Formula & Space group & System & Theory & Remark & Result \\
\hline
BaTiO3(001) & P4mm & tetragonal perovskite structure, 16.5 Å slab, relaxed in the 1×1 cell, cut between atomic planes 1.97 Å apart, with O outermost on one side and Ba on the other, on the side cut with Ba outermost, for the O atom 1.94 Å below the outermost atom & r2SCAN & in r2SCAN the structure is unstable, or nearly so, even before it's strained; may depend on the slab's thickness & outward displacement from the bulk site 0.02 Å; lateral displacement from the bulk site 0.00 Å; Bader charge -1.32 e; shortest O-Ti distance 1.987 Å \\
TiN & Fm-3m & A step (close-packed, with a square microfacet) on the Ti-ended (111) surface, unreconstructed, one layer high, from the vicinal (113) surface with terraces 4.3 Å wide, lowest-energy edge termination in PBEsol at midway chemical potentials, whose least coordinated atom is N with 3 neighbours, with 1.3 more N atoms per period than the crystal and its terraces would have, for the Ti atom with 5 neighbours within 2.53 Å & PBEsol & - & outward displacement from the bulk site (normal to the vicinal surface) -0.10 Å; mean change in its bond lengths from the bulk -4.2 %; centre of its occupied d states (relative to the Fermi level) -3.79 eV \\
CuZn & Pm-3m & (110) surface, 16.5 Å slab, relaxed in the 1×1 cell, cut between atomic planes 2.06 Å apart, with Cu and Zn outermost on both sides, for the outermost Zn atom & r2SCAN & - & outward displacement from the bulk site 0.12 Å; lateral displacement from the bulk site 0.00 Å; Bader charge 0.16 e; shortest Zn-Cu distance 2.535 Å \\
NbAl3 & I4/mmm & (110) surface, D022 structure, 16.3 Å slab, relaxed in the 1×1 cell, cut between atomic planes 1.35 Å apart, with Al outermost on one side and Nb and Al on the other, on the side cut with Nb and Al outermost, for the outermost Al atom & r2SCAN & r2SCAN probably overstates the clean faces' magnetism & outward displacement from the bulk site 0.05 Å; lateral displacement from the bulk site 0.00 Å; Bader charge 0.18 e; shortest Al-Nb distance 2.715 Å \\
PbSe(110) & Fm-3m & 17.5 Å slab model cleaved across an interlayer gap of 2.18 Å, relaxed with (1×1) periodicity, each face ending in Pb and Se, Se atom 1.94 Å deeper than the atom nearest the vacuum & r2SCAN & - & outward displacement from the bulk site 0.14 Å; lateral displacement from the bulk site 0.06 Å; Bader charge -0.91 e; shortest Se-Pb distance 2.9 Å \\
Ta & Im-3m & kink in the step along [001] on the (110) surface, non-reconstructed (10 5 -1) vicinal slab, 8.2 Å kink separation, 7.0 Å terrace width, mean for 11-coordinate tantalum atoms counting bonds up to 3.41 Å & PBEsol & - & outward displacement from the bulk site (normal to the vicinal surface) 0.00 Å; mean change in its bond lengths from the bulk -0.4 %; centre of its occupied d states (relative to the Fermi level) -1.60 eV \\
W & Im-3m & kink in the step along [-111] on the (211) surface, 7-fold coordinated W site (neighbors within 3.28 Å) on vicinal (15 5 8) with 10.7 Å wide terraces and a kink–kink distance of 8.2 Å, no reconstruction & PBEsol & - & outward displacement from the bulk site (normal to the vicinal surface) -0.22 Å; mean change in its bond lengths from the bulk -3.6 %; centre of its occupied d states (relative to the Fermi level) -2.19 eV \\
SiC & P63mc & (10-10) surface, 6H polytype, 16.0 Å slab, relaxed in the 1×1 cell, a cut that shares one atomic plane's atoms between the two sides, with Si and C outermost on both sides, for the C atom 0.72 Å below the outermost atom & r2SCAN & may depend on the slab's thickness & outward displacement from the bulk site 0.07 Å; lateral displacement from the bulk site 0.09 Å; Bader charge -2.73 e; shortest C-Si distance 1.846 Å; atomic magnetic moment 0.02 μB \\